Calculated properties

H3O⁺-mediated Ge–O bond hydrolysis in Ge(OGeH3)(OH)2–OGeH3 (GeO2 cluster model) in aqueous solution, 3 additional explicit water molecules, 1 M etchant, associative mechanism
functional: ωB97M-V/SMD//B3LYP-D4
remark: this method missed its lab check; in ωB97M-V/SMD it lies below a neighboring minimum, so is no barrier from that side; probably too high, as the hydronium must stay beside the bond
free energy of the hydrogen-transfer transition state TS2 with respect to the isolated reactants at 25 °C: 42.5 kJ mol⁻¹

HF/H3O⁺ cleavage of the Si-O bond in Si(CF3)(OH)2-OSiH3, a cluster model of a low-k film or silane monolayer, in aqueous solution, 3 extra explicit H2O, [preassociated etchant] = 1 M, associative mechanism
functional: PBE0-D3(BJ)/SMD//B3LYP-D4
remark: this method missed its lab check; in ωB97M-V/SMD it lies below a neighboring minimum, so is no barrier from that side
free energy of the hydrogen-transfer transition state TS2 with respect to the isolated reactants at 25 °C: 27.8 kJ mol⁻¹

the aqueous cleavage of the Si-N bond of Si(NH2)3-NHSiF3 (a cluster model of silicon nitride) by HF with H3O⁺, 3 further explicit waters, etchant at 1 mol/L, its parts already together, associative path
functional: r²SCAN-D4/SMD//B3LYP-D4
remark: this method missed its lab check; in ωB97M-V/SMD it lies below a neighboring minimum, so is no barrier from that side
relative Gibbs energy of TS2 (2 H transfers, 25 °C, separated reactants = 0): -76.1 kJ mol⁻¹

SiH(GeH3)2-GeH3 + HF2⁻ + NH4⁺ reaction (aqueous, Si-Ge cleavage, SiGe cluster model), 3 extra explicit H2O, [preassociated etchant] = 1 M, associative mechanism
functional: ωB97M-V/C-PCM//B3LYP-D4
remark: this method missed its lab check; no saddle was found, so a constrained structure stands in for it; in ωB97M-V/SMD it lies below a neighboring minimum, so is no barrier from that side
relative Gibbs energy of TS2 (Si-Ge cleavage and H transfer, 25 °C, separated reactants = 0): 99.4 kJ mol⁻¹

H3O⁺-mediated Ge–Si bond hydrolysis in GeH(OH)2–SiH3 (SiGe cluster model) in aqueous solution, 3 more waters included explicitly, 1 mol dm⁻³ etchant, proceeds dissociatively
functional: LC-ωPBE-D3(BJ)/SMD//B3LYP-D4
remark: this method missed its lab check; no saddle was found, so a constrained structure stands in for it; probably too high, as the hydronium must stay beside the bond
ΔG_TS2 relative to the free reactants (Ge-O bond forming, T = 25 °C): 154.4 kJ mol⁻¹

Si–Cl bond-breaking reaction of SiH3-Cl with HF in water, 3 additional explicit water molecules, 1 M etchant, associative mechanism
functional: ωB97M-V/C-PCM//B3LYP-D4
remark: this method missed its lab check; no saddle was found, so a constrained structure stands in for it
ΔG(isolated reactants → transition state 2) for cleavage of the Si–Cl bond at 25 °C: 14.4 kJ mol⁻¹

Ge-N scission by HCl at an oxidized Ge nitride surface (aqueous, cluster model GeF3-NH2), 3 extra explicit H2O, [preassociated etchant] = 1 M, associative mechanism
functional: ωB97M-V/C-PCM//B3LYP-D4
remark: this method missed its lab check; in ωB97M-V/SMD it lies below a neighboring minimum, so is no barrier from that side
free energy of the hydrogen-transfer transition state TS2 with respect to the isolated reactants at 25 °C: -23.1 kJ mol⁻¹

aqueous oxidation of the Si-H bond of Si(GeH3)3-H (a SiGe cluster model) by H2O2 with NH3, 3 extra explicit H2O, preassociated etchant at 1 mol/L, multistep oxidation
functional: ωB97M-V/C-PCM//B3LYP-D4
remark: this method missed its lab check; probably too high, as this functional overestimates saddles with a long O-O bond
Gibbs free energy of TS2 (H–O formation, Si–H and O–O cleavage, H transfer) relative to the separated reactants at 25 °C: 125.6 kJ mol⁻¹

oxidative attack of HO2⁻ on the Si-C bond of Si(OSiH3)2(OH)-CH3 (a low-k organosilicate cluster model) in aqueous solution, 3 extra explicit H2O, [etchant] = 1 M, multistep oxidation pathway
functional: ωB97M-V/C-PCM//B3LYP-D4
remark: this method missed its lab check; probably too high, as this functional overestimates saddles with a long O-O bond
ΔG of TS2 relative to the separated reactants (C–O formation, Si–C and O–O cleavage, H transfer, 25 °C): 115.6 kJ mol⁻¹

HF/H3PO4-induced Si–O scission in Si(OH)F2-OSi(OH)3 (a cluster mimicking SiO2) in aqueous medium, 3 extra explicit H2O, [preassociated etchant] = 1 M, associative mechanism
functional: LC-ωPBE-D3(BJ)/SMD//B3LYP-D4
remark: this method missed its lab check; in ωB97M-V/SMD it lies below a neighboring minimum, so is no barrier from that side
free energy of the hydrogen-transfer transition state TS2 with respect to the isolated reactants at 25 °C: 36.1 kJ mol⁻¹

Si nitride Si-N scission by H3PO4 (Si(OH)3-NHSi(OH)3 cluster, aqueous phase), 3 additional explicit water molecules, 1 M etchant, associative mechanism
functional: PBE0-D3(BJ)/SMD//B3LYP-D4
remark: this method missed its lab check; in ωB97M-V/SMD it lies below a neighboring minimum, so is no barrier from that side
free energy of the hydrogen-transfer transition state TS2 with respect to the isolated reactants at 25 °C: 7.8 kJ mol⁻¹

reaction of the H2PO4⁻ anion with Zr(OH)3–OZr(OH)3 (model compound for ZrO2) that cleaves the Zr–O linkage in water, pathway with the entering group first bound to the metal, at 1 M etchant with 3 more explicit waters
functional: PBE0-D3(BJ)/SMD//B3LYP-D4
remark: this method missed its lab check; in ωB97M-V/SMD it lies below a neighboring minimum, so is no barrier from that side; includes the metal's uptake of water; the metal may hold too few waters; forms with a further bridge, which can be much lower, were left out
free energy of the hydrogen-transfer transition state TS2 with respect to the isolated reactants at 25 °C: -73.8 kJ mol⁻¹

hydrolytic cleavage of the indium–arsenic bond of the InAs model compound In(OH)2(H2O)-AsH2 by H2O in an aqueous medium, no additional explicit waters, 1 M etchant, hydrolysis path
functional: ωB97M-V/C-PCM//B3LYP-D4
remark: this method missed its lab check; in ωB97M-V/SMD it lies below a neighboring minimum, so is no barrier from that side; includes the metal's uptake of water; the metal may hold too few waters
ΔG(isolated reactants → transition state 2) for cleavage of the In–As bond at 25 °C: 72.1 kJ mol⁻¹

the aqueous cleavage of the Si-Br bond of Si(SiH3)3-Br (a cluster model of silicon after a halogen's etch) by HF, 6 further explicit waters, etchant at 1 mol/L, associative path
functional: PBE0-D3(BJ)/SMD//B3LYP-D4
remark: this method missed its lab check; in ωB97M-V/SMD it lies below a neighboring minimum, so is no barrier from that side
relative Gibbs energy of TS2 (2 H transfers, 25 °C, separated reactants = 0): 0.6 kJ mol⁻¹

the aqueous cleavage of the Si-O bond of Si(OH)2F-OH by HF with H3PO4, 3 further explicit waters, etchant at 1 mol/L, its parts already together, associative path
functional: r²SCAN-D4/SMD//B3LYP-D4
remark: this method missed its lab check; in ωB97M-V/SMD it lies below a neighboring minimum, so is no barrier from that side
free energy of the hydrogen-transfer transition state TS2 with respect to the isolated reactants at 25 °C: 11.3 kJ mol⁻¹

aqueous cleavage of the Si-Sb bond of SiH2(OH)-SbH2 (a cluster model of antimony-doped silicon) by F⁻ with NH4⁺, 3 extra explicit H2O, [preassociated etchant] = 1 M, associative mechanism
functional: PBE0-D3(BJ)/SMD//B3LYP-D4
remark: this method missed its lab check; in ωB97M-V/SMD it lies below a neighboring minimum, so is no barrier from that side
ΔG(isolated reactants → transition state 2) for cleavage of the Si–Sb bond at 25 °C: 21.6 kJ mol⁻¹

the aqueous cleavage of the Ge-Ge bond of Ge(GeH3)(OH)2-GeH3 (a cluster model of germanium) by water, 6 further explicit waters, in pure water, direct path with no adduct
functional: ωB97M-V/C-PCM//B3LYP-D4
remark: this method missed its lab check; in ωB97M-V/SMD it lies below a neighboring minimum, so is no barrier from that side
free energy of the hydrogen-transfer transition state TS2 with respect to the isolated reactants at 25 °C: 118.9 kJ mol⁻¹

wet-etch step in which aqueous OH⁻ breaks the Ge-O bond of the SiGe oxide model Ge(OH)3-OSiH3, 6 additional explicit water molecules, 1 M etchant, associative mechanism
functional: PBE0-D3(BJ)/SMD//B3LYP-D4
remark: this method missed its lab check; in ωB97M-V/SMD it lies below a neighboring minimum, so is no barrier from that side
free energy of the hydrogen-transfer transition state TS2 with respect to the isolated reactants at 25 °C: 5.3 kJ mol⁻¹

oxidation of the Zn–S bond in the ZnS cluster model Zn(OH)(H2O)2-SH by Br2 in aqueous solution, 3 extra explicit H2O, [etchant] = 1 M, multistep oxidation pathway
functional: LC-ωPBE-D3(BJ)/SMD//B3LYP-D4
remark: this method missed its lab check; in ωB97M-V/SMD it lies below a neighboring minimum, so is no barrier from that side; includes the metal's uptake of water; the metal may hold too few waters
ΔG‡ of TS2 for Br–Br scission with 2 H transfers at 25 °C, measured from the separated reactants: -24.2 kJ mol⁻¹

reaction of H3PO4 with Al(OH)2(H2O)–SbH2 (model compound for AlSb) that cleaves the Al–Sb linkage in aqueous solution, pathway with the entering group first bound to the metal, at 1 M etchant with 3 more explicit waters
functional: PBE0-D3(BJ)/SMD//B3LYP-D4
remark: this method missed its lab check; includes the metal's uptake of water; the metal may hold too few waters
ΔG(isolated reactants → transition state 2) for cleavage of the Al–Sb bond at 25 °C: -14.6 kJ mol⁻¹
Gibbs energy of the second intermediate relative to the separated reactants (with the bond broken and a new group other than water on the metal, 25 °C): -46.1 kJ/mol
TS3 free energy referenced to the free reactants (H transfer, 25 °C): -43.8 kJ mol⁻¹

B–O bond scission via acidic hydrolysis with H3O⁺(aq) in the B(OH)2–OSi(OH)3 cluster model of borosilicate glass, 6 additional explicit water molecules, 1 M etchant, associative mechanism
functional: PBE0-D3(BJ)/SMD//B3LYP-D4
remark: this method missed its lab check; in ωB97M-V/SMD it lies below a neighboring minimum, so is no barrier from that side; probably too high, as the hydronium must stay beside the bond
relative Gibbs energy of TS2 (2 H transfers, 25 °C, separated reactants = 0): 45.5 kJ mol⁻¹
ΔG(TS3, B–O cleavage + H transfer) vs. separated reactants at 25 °C: 47.7 kJ mol⁻¹

HF/HCl-induced Si–N scission in Si(CH3)(NH2)2-NHSiH3 (a cluster mimicking SiCN) in aqueous medium, 3 extra explicit H2O, [preassociated etchant] = 1 M, associative mechanism
functional: ωB97M-V/SMD//B3LYP-D4
remark: this method missed its lab check; in ωB97M-V/SMD it lies below a neighboring minimum, so is no barrier from that side
relative Gibbs energy of TS2 (2 H transfers, 25 °C, separated reactants = 0): -52.8 kJ mol⁻¹
TS3 free energy referenced to the free reactants (H transfer, 25 °C): -52.6 kJ mol⁻¹

the aqueous cleavage of the Si-O bond of Si(OSi(OH)3)2(OH)-OSi(OH)3 (a cluster model of SiO2) by water (helped by H3PO4), 3 further explicit waters, etchant at 1 mol/L, associative path
functional: ωB97M-V/SMD//B3LYP-D4
remark: this method missed its lab check; in ωB97M-V/SMD it lies below a neighboring minimum, so is no barrier from that side
free energy of the hydrogen-transfer transition state TS2 with respect to the isolated reactants at 25 °C: 62.1 kJ mol⁻¹

the aqueous cleavage of the Si-N bond of Si(NH2)(OH)2-NH2 (a cluster model of silicon nitride) by water (helped by H3PO4), 3 further explicit waters, etchant at 1 mol/L, associative path
functional: r²SCAN-D4/SMD//B3LYP-D4
remark: this method missed its lab check
relative Gibbs energy of TS2 (2 H transfers, 25 °C, separated reactants = 0): -30.6 kJ mol⁻¹